Simulation summary

A (11$\bar{2}$0) surface slab of Zn$_2$HgS$_3$ (film thickness ~8 Å, plane indexed on the ordered lattice, Se replacing the outermost S atoms) was studied in TASK, where its electron affinity equals 3.44 eV. The (010) facet of monoclinic ordered In$_{0.4}$Al$_{0.6}$P$_{0.6}$As$_{0.4}$ in Cm, No. 8 (d$_{slab}$ = 8.1 Å) was studied in DFT-HSE06, where its electron affinity equals 3.92 eV. Within rVV10, a sheet of ZnMoF6 in C2/m (2 layers) is found to have an electron affinity of 6.19 eV. Within rMS-RPBEl, the (010) facet of monoclinic InCdLiSe$_3$ in Cm, No. 8 (d$_{slab}$ = 10.5 Å) is found to have an electron affinity of 3.81 eV. A 2D sheet of monoclinic Sn$_2$ZrS$_2$Se$_4$ in C2/m, No. 12 (1 ML) was studied in mTASK, where its electron affinity equals 5.08 eV. Within r2SCAN+D4, the (001) facet of orthorhombic strontium orthosilicate in Fddd, No. 70 (d$_{slab}$ = 12.9 Å) is found to have an electron affinity of 1.92 eV. Within r2SCAN+D4, a 2D sheet of monoclinic TlLiCl$_4$ in C2/m, No. 12 (N = 3 layers) is found to have an electron affinity of 5.79 eV. The (100) facet of monoclinic AlVO$_3$ in P2$_1$/m, No. 11 (d$_{slab}$ = 14.7 Å) was studied in r2SCAN+D3(BJ) (remark: not the ground state), where its electron affinity equals 4.14 eV. Within rSCAN, Br replacing Cl in a sheet of scandium oxychloride (substitution level 1/8) is found to have an electron affinity of 3.94 eV. The (010) facet of monoclinic MnNaRb$_2$O$_4$ in P2$_1$/m, No. 11 (d$_{slab}$ = 5.9 Å) was studied in r2SCAN+rVV10, where its electron affinity equals 1.43 eV. Within DFT-r2SCAN, the (11$\bar{2}$0) facet of rhombohedral SnCdPb$_2$Te$_4$ in R3m, No. 160 (d$_{slab}$ = 8.9 Å) is found to have an electron affinity of 3.90 eV. A 2D sheet of monoclinic RhTeCl in C2/m, No. 12 (N = 2 layers) was studied in optB88-vdW, where its electron affinity equals 4.50 eV. Within DFT (LDA), a (10$\bar{1}$0) surface slab of cesium bromide (thickness ~13 Å, K replacing the outermost Cs atoms) is found to have an electron affinity of 1.51 eV. The (010) surface of CuHgInTe3 in Cm (6.7 Å film) was studied in HISS, where its electron affinity equals 3.83 eV. A 2D sheet of monoclinic copper sulfate in P2$_1$/m, No. 11 (1 ML) was studied in optB86b-vdW+SOC (remark: not the ground state), where its electron affinity equals 6.93 eV. The (110) surface of AgSnSb in F-43m (7.1 Å film) was studied in TASK, where its electron affinity equals 3.97 eV. The (010) facet of monoclinic GaSc$_5$N$_6$ in C2/m, No. 12 (d$_{slab}$ = 9.4 Å) was studied in DFT-HSE06, where its electron affinity equals 1.98 eV. Within HSE06+D3(BJ), a sheet of TiMoS4 in Cm (1 layer) (remark: doubtful: this k-mesh is coarse for a metal) is found to have an electron affinity of 6.06 eV. The (100) facet of monoclinic ordered In$_{0.5}$Al$_{0.5}$S in C2, No. 5 (d$_{slab}$ = 20.0 Å) was studied in optB88-vdW, where its electron affinity equals 3.48 eV. A (100) surface slab of KGeF$_3$ (film thickness ~14 Å, plane indexed on the ordered lattice, Na replacing the outermost K atoms) was studied in DFT-HSE06, where its electron affinity equals 2.21 eV. The (010) surface of LiMgInO3 in Imm2 (10.7 Å film) was studied in PBEsol+D3(BJ), where its electron affinity equals 3.10 eV. Within r2SCAN+rVV10, the (001) facet of tetragonal YLiS$_2$ in I4$_1$/amd, No. 141 (d$_{slab}$ = 11.0 Å) is found to have an electron affinity of 3.00 eV. Within TPSS, the (010) facet of orthorhombic Ca$_2$PF in Pmmn, No. 59 (d$_{slab}$ = 10.6 Å) is found to have an electron affinity of 1.93 eV. The (010) surface of SrScCuTe3 in P21/m (10.5 Å film) was studied in HSEsol, where its electron affinity equals 3.79 eV.